Simulation summary

Q: What does ωB97M-V//ωB97X-D3(BJ) give for the gas-phase activation of HI by Ir(acac)(CO)2 to give the oxidative-addition product IrH(acac)I(CO)2 (acac: acetylacetonate) (remark: this method missed its lab check on activation energies)?
A: The activation enthalpy at 298 K relative to the separated reactants on the singlet surface is 28.6 kJ/mol.

Task: estimate the ωB97M-V//PBE0-D3(BJ) result for the gas-phase reaction Si(OiPr)4 + H2O → Si(OH)(OiPr)3 + iPrOH (remark: not checked against measurements; the barrier from the reactants' complex may be much higher).
Answer: enthalpy of activation at 298 K (one step, relative to separated reactants) 86.8 kJ/mol, ΔG^‡ at 298 K, 1 bar for one step, referenced to isolated reactants 138 kJ/mol, ΔG^‡ at 500 K, 1 bar for one step, referenced to isolated reactants 172 kJ/mol and ΔG^‡ at 700 K, 1 bar for one step, referenced to isolated reactants 206 kJ/mol

Q: What does optB88-vdW//PBE0-D3(BJ) give for the gas-phase reaction SiCl3N(CH3)2 → CH3NCH2 + SiHCl3 (remark: the same calculation in ωB97M-V missed its lab check on main-group barriers)?
A: The enthalpy of activation at 298 K for a single step is 284.1 kJ/mol.

Task: estimate the PBE0-D3(BJ) result for the gas-phase reaction WEt5 → WHEt4 + C2H4 (remark: not checked against measurements; the saddle lies below the separated products).
Answer: ΔH‡ (298 K), one step 97.3 kJ/mol and activation entropy ΔS‡ at T = 298 K and p = 1 bar for a single step -14 J/(mol K)

Q: What does PBE0-D3(BJ)//ωB97X-D3(BJ) give for the gas-phase reaction H2O + Si(OCH3)(OSiH3)3 → Si(OH)(OSiH3)3 + CH3OH (second reactant: a molecular model of a methoxy group; surface modeled: silica) (remark: not checked against measurements)?
A: The activation enthalpy at 298 K relative to the separated reactants on the singlet surface is 274.1 kJ/mol.

Task: estimate the ωB97M-V//PBE0-D3(BJ) result for the gas-phase reaction CoI2 + SiH4 → CoHI + SiH3I (remark: not checked against measurements; the saddle lies below the separated products; spin-orbit coupling is treated only roughly; oxidative addition wasn't searched).
Answer: enthalpy of activation at 298 K (one step, relative to separated reactants) 81.7 kJ/mol, ΔG^‡ at 298 K, 1 bar for one step, referenced to isolated reactants 116 kJ/mol, ΔG^‡ at 500 K, 1 bar for one step, referenced to isolated reactants 140 kJ/mol and ΔG^‡ at 700 K, 1 bar for one step, referenced to isolated reactants 165 kJ/mol

Task: estimate the PBE0-D3(BJ)//ωB97X-D3(BJ) result for the gas-phase abstraction Cu(iPr-amd) + OH → Cu(CH3CH(CH3)NC(CH2)NCH(CH3)CH3) + H2O (iPr-amd: N,N'-diisopropylacetamidinate) (remark: the same calculation in ωB97M-V missed its lab check on activation energies).
Answer: H(TS) − H(separated reactants) at 298 K on the doublet (S = 1/2) surface -70.1 kJ/mol

Q: What does CCSD(T)//PBE0-D3(BJ) give for the gas-phase reaction CH3NHCH2CH2N(CH3)CH3 → CH3N(CH3)CHCH2 + CH3NH2 (remark: the same calculation in ωB97M-V missed its lab check on main-group barriers)?
A: The enthalpy of activation at 298 K for a single step is 265.9 kJ/mol.